DFT results

r2SCAN meta-GGA predicts that CuTa2Te4 in Pm has a resistivity times mean free path along worst axis of 67.1 ×10⁻¹⁶ Ω m².
r2SCAN meta-GGA predicts that In3Ga7Sn2 in P2/m has a resistivity times mean free path along worst axis of 11.2 ×10⁻¹⁶ Ω m².
r2SCAN+rVV10 gives Ba2Au2Bi3 in C2/m a resistivity times mean free path along worst axis of 51.3 ×10⁻¹⁶ Ω m².
r2SCAN meta-GGA predicts that VCo2Ir in P4/mmm has a resistivity times mean free path along worst axis of 10.7 ×10⁻¹⁶ Ω m² and a spin polarisation of current of -39 %.
r2SCAN meta-GGA predicts that Rh2Al5 in P6_3/mmc has a resistivity times mean free path along worst axis of 68.6 ×10⁻¹⁶ Ω m².
r2SCAN meta-GGA predicts that TiNb2Sn in P4_2/mmc has a resistivity times mean free path along worst axis of 13.0 ×10⁻¹⁶ Ω m² and a spin polarisation of current of -19 %.
r2SCAN meta-GGA gives ZrFe4B4 in P4_2/nmc a resistivity times mean free path along worst axis of 50.5 ×10⁻¹⁶ Ω m².
r2SCAN meta-GGA predicts that Sr2CaAu4Sn3 in P-4m2 has a resistivity times mean free path along worst axis of 19.6 ×10⁻¹⁶ Ω m².
r2SCAN meta-GGA predicts that Sr6CaMg5 in Cmmm has a resistivity times mean free path along worst axis of 29.3 ×10⁻¹⁶ Ω m².
r2SCAN meta-GGA gives Ta3Nb2Mo in P2_1/m a resistivity times mean free path along worst axis of 9.80 ×10⁻¹⁶ Ω m².
r2SCAN meta-GGA predicts that La3PtCu3 in Imm2 has a resistivity times mean free path along worst axis of 18.6 ×10⁻¹⁶ Ω m².
r2SCAN meta-GGA gives Mn2CoRh in Imm2 a resistivity times mean free path along worst axis of 38.7 ×10⁻¹⁶ Ω m².
r2SCAN+rVV10 gives Pd3IrSe8 in R-3m a resistivity times mean free path along worst axis of 68.9 ×10⁻¹⁶ Ω m².
r2SCAN meta-GGA gives Ti5Mn7 in P-3m1 a resistivity times mean free path along worst axis of 24.6 ×10⁻¹⁶ Ω m² and a spin polarisation of current of 43 %.
r2SCAN meta-GGA gives PdPtIn in C2/m a resistivity times mean free path along worst axis of 24.5 ×10⁻¹⁶ Ω m².
r2SCAN meta-GGA predicts that CuGa in C2/m has a resistivity times mean free path along worst axis of 13.6 ×10⁻¹⁶ Ω m².
r2SCAN meta-GGA gives La5Ag4 in C2/m a resistivity times mean free path along worst axis of 46.6 ×10⁻¹⁶ Ω m².
r2SCAN meta-GGA gives CaThB8 in Cmmm a resistivity times mean free path along worst axis of 35.0 ×10⁻¹⁶ Ω m².
r2SCAN meta-GGA predicts that Ru2AlP in P4/mmm has a resistivity times mean free path along worst axis of 24.4 ×10⁻¹⁶ Ω m².
r2SCAN meta-GGA gives ScCu2Ga2 in Immm a resistivity times mean free path along worst axis of 17.5 ×10⁻¹⁶ Ω m².
r2SCAN+U predicts that BiCr2WO8 in Cmmm has a resistivity times mean free path along worst axis of 832 ×10⁻¹⁶ Ω m² and a spin polarisation of current of 20 %.
r2SCAN meta-GGA gives V2NiPd3 in Pmm2 a resistivity times mean free path along worst axis of 24.1 ×10⁻¹⁶ Ω m².
r2SCAN meta-GGA gives SrMg7Ag5 in Imm2 a resistivity times mean free path along worst axis of 14.8 ×10⁻¹⁶ Ω m².
r2SCAN meta-GGA predicts that CaIrPtGe2 in P4/nmm has a resistivity times mean free path along worst axis of 37.9 ×10⁻¹⁶ Ω m².